DFT results

compound & case & functional & remark & result \\
\hline
Sc-doped wurtzite AlN with Sc on 33.3% of cation sites & (0001) film at +2% biaxial strain, one quasi-random Al32Sc16N48 cell, single domain & GGA-PBEsol & not checked against measurements & C11 284 GPa; C12 141 GPa; C13 131 GPa; C33 136 GPa; C44 114 GPa \\
(Zn, Zr)-codoped w-AlN with Zn on 16.7% and Zr on 16.7% of cation sites & stress-free, one quasi-random Al32Zn8Zr8N48 cell, single domain & r²SCAN & not checked against measurements & C11 313 GPa; C12 140 GPa; C13 120 GPa; C33 266 GPa; C44 93 GPa \\
(Na, Al)-codoped w-ZnO with Na on 4.17% and Al on 4.17% of cation sites & stress-free, one quasi-random Zn44Na2Al2O48 cell, single domain & HSE & not checked against measurements & C11 206 GPa; C12 115 GPa; C13 100 GPa; C33 209 GPa; C44 43 GPa \\
Lu-doped wurtzite GaN with Lu on 33.3% of cation sites & stress-free, one quasi-random Ga32Lu16N48 cell, single domain & HSE & not checked against measurements & C11 261 GPa; C12 129 GPa; C13 118 GPa; C33 224 GPa; C44 73 GPa \\
(Be, Sn)-codoped w-GaN with Be on 12.5% and Sn on 12.5% of cation sites & stress-free, one quasi-random Ga36Be6Sn6N48 cell, single domain & r2SCAN+rVV10 & not checked against measurements & C11 343 GPa; C12 128 GPa; C13 97 GPa; C33 364 GPa; C44 92 GPa \\
Mg-doped wurtzite ZnO with Mg on 50% of cation sites & (0001) film at 0% biaxial strain, one quasi-random Zn24Mg24O48 cell, single domain & r²SCAN & not checked against measurements & C11 206 GPa; C12 115 GPa; C13 103 GPa; C33 183 GPa; C44 47 GPa \\
polar orthorhombic (Pca21) Hf0.5Zr0.5O2 with Sn on 6.25% of the cation sites & (001) film at 0% biaxial strain, one quasi-random Hf15Zr15Sn2O64 cell, single domain, axis 1 the long one and 3 along the polarization as counted from fluorite & r2SCAN+rVV10 & not checked against measurements & C11 356 GPa; C22 397 GPa; C33 383 GPa; C23 125 GPa; C13 96 GPa; C12 138 GPa \\
polar orthorhombic (Pca21) ZrO2 with Ce on 12.5% of the cation sites, with the dopants filling adjacent cation planes in turn, normal to the polar phase's b axis & stress-free, Zr28Ce4O64 cell, single domain, axis 1 the long one and 3 along the polarization as counted from fluorite & DFT-LDA & not checked against measurements & C11 373 GPa; C22 393 GPa; C33 388 GPa; C23 146 GPa; C13 141 GPa; C12 159 GPa \\
wurtzite Al0.75Sc0.25N with Zn on 2.08% of the cation sites and O on 2.08% of the anion sites & stress-free, one quasi-random Al35Sc12ZnN47O cell, single domain & DFT-LDA & not checked against measurements & C11 321 GPa; C12 153 GPa; C13 136 GPa; C33 230 GPa; C44 100 GPa \\
La,Ti-codoped polar orthorhombic (Pca2_1) ZrO2 with La on 6.25% and Ti on 3.12% of the cation sites and compensating vacancies on 1.56% of the O sites & stress-free, one quasi-random Zr29La2TiO63 cell, single domain, axis 1 the long one and 3 along the polarization as counted from fluorite & HSE & not checked against measurements & C11 273 GPa; C22 360 GPa; C33 358 GPa; C23 115 GPa; C13 78 GPa; C12 102 GPa \\
wurtzite AlN with Zn on 4.17% of the cation sites and V on 2.08% of the cation sites & stress-free, one quasi-random Al45Zn2VN48 cell, single domain & r2SCAN+rVV10 & not checked against measurements & C11 393 GPa; C12 140 GPa; C13 109 GPa; C33 369 GPa; C44 116 GPa \\
polar orthorhombic (Pca21) Hf0.5Zr0.5O2 with Ti on 12.5% of the cation sites & stress-free, one quasi-random Hf14Zr14Ti4O64 cell, single domain, axis 1 the long one and 3 along the polarization as counted from fluorite & HSE & not checked against measurements & C11 166 GPa; C22 362 GPa; C33 360 GPa; C23 94 GPa; C13 12 GPa; C12 47 GPa \\
Ga-doped polar orthorhombic Hf0.5Zr0.5O2 (Pca2₁) with Ga on 12.5% of cation sites and charge-compensating vacancies on 3.12% of O sites & (111) film at +2% biaxial strain, one quasi-random Hf14Zr14Ga4O62 cell, single domain, axis 1 the long one and 3 along the polarization as counted from fluorite & GGA-PBEsol & not checked against measurements; the polar phase is strongly distorted & C11 257 GPa; C22 333 GPa; C33 340 GPa; C23 114 GPa; C13 71 GPa; C12 104 GPa \\
scandium-doped wurtzite Zn0.67Mg0.33O (4.17% of the cation sites) with 2.08% compensating cation vacancies & stress-free, one quasi-random Zn29Mg16Sc2O48 cell, single domain & DFT-LDA & not checked against measurements & C11 203 GPa; C12 125 GPa; C13 107 GPa; C33 165 GPa; C44 43 GPa \\
Ca-doped polar orthorhombic ZrO2 (Pca2₁) with Ca on 3.12% of cation sites and charge-compensating vacancies on 1.56% of O sites & (111) film at +2% biaxial strain, one quasi-random Zr31CaO63 cell, single domain, axis 1 the long one and 3 along the polarization as counted from fluorite & GGA-PBEsol & not checked against measurements & C11 280 GPa; C22 349 GPa; C33 352 GPa; C23 114 GPa; C13 85 GPa; C12 109 GPa \\
Lu-doped polar orthorhombic Hf0.5Zr0.5O2 (Pca2₁) with Lu on 6.25% of cation sites and charge-compensating vacancies on 1.56% of O sites & (001) film at +2% biaxial strain, one quasi-random Hf15Zr15Lu2O63 cell, single domain, axis 1 the long one and 3 along the polarization as counted from fluorite & r²SCAN & not checked against measurements & C11 224 GPa; C22 356 GPa; C33 351 GPa; C23 107 GPa; C13 65 GPa; C12 67 GPa \\